DFT results

compound  system  theory  remark  result
bare Ru(0001)  tricarbonyl(1,3-cyclohexadiene)ruthenium adsorbed, 1.01 nm² cell, gas at 10 Pa  transition-state theory on rev-vdW-DF2//r²SCAN+rVV10  this method missed its lab check on desorption  log10 of the equilibrium fractional coverage by the intact molecule, ignoring reactions (250 °C) 0.0
a-SiO₂ with a surface OH coverage of 4.1 per nm²  1,2,4-triazole adsorbed, lateral cell area 1.45 nm², under 10 Pa of gas  transition-state theory on optB88-vdW//r²SCAN+rVV10  not checked against measurements; one patch of a glass that a learned potential made; the slab has a lower form  log10 of the equilibrium fractional coverage by the intact molecule, ignoring reactions (250 °C) -1.0
clean W(110)  Mo(CO)6 adsorbed on a full inhibitor layer of butyl(dimethylamino)dimethylsilane (bound by SiMe2(nBu)(NMe2) → SiC8H20N* + ½ H2; 2.0 per nm²), lateral cell area 1.48 nm², under 10 Pa of gas  transition-state theory on r²SCAN+rVV10  not checked against measurements; it binds more strongly between the inhibitors; with estimated vibrations  log10 of the equilibrium fractional coverage by the intact molecule, ignoring reactions (250 °C) -7.9
NH₂/NH-terminated amorphous Si₃N₄ (4.3 NH₂/nm², 4.3 NH/nm²)  MoCl5 adsorbed on a full inhibitor layer of CF3COOH (bound by CF3COOH + NH2* → C2O2F3* + NH3; 3.4 per nm²), lateral cell area 1.16 nm², under 10 Pa of gas  transition-state theory on HSE06-D3(BJ)//r²SCAN+rVV10  not checked against measurements; one patch of a glass that a learned potential made; the slab has a lower form; with estimated vibrations  log10 of the equilibrium fractional coverage by the intact molecule, ignoring reactions (400 °C) -8.7
amorphous Al2O3 with 7.2 OH per nm²  MoO2Cl2 adsorbed on a full inhibitor layer of 1,2,4-triazole (bound by triazole + OH* → C2H2N3* + H2O; 2.7 per nm²), 1.11 nm² cell, gas at 10 Pa  transition-state theory on optB88-vdW//r²SCAN+rVV10  not checked against measurements; one patch of a glass that a learned potential made; the slab has a lower form; with estimated vibrations  log10 of the equilibrium fractional coverage by the intact molecule, ignoring reactions (400 °C) -4.0
clean TiN(100) surface  p-toluidine adsorbed, lateral cell area 1.16 nm², under 10 Pa of gas  transition-state theory on optB88-vdW//r²SCAN+rVV10  not checked against measurements  log10 of the equilibrium fractional coverage by the intact molecule, ignoring reactions (250 °C) -0.8
clean Mo(110)  Mo(C6H6)2 adsorbed on a full inhibitor layer of aniline (bound by aniline → C6H6N* + ½ H2; 2.6 per nm²), less one molecule per cell,, lateral cell area 1.54 nm², under 10 Pa of gas  transition-state theory on r²SCAN+rVV10  not checked against measurements; a structure isn't fully relaxed; with estimated vibrations  log10 of the equilibrium fractional coverage by the intact molecule, ignoring reactions (250 °C) 0.0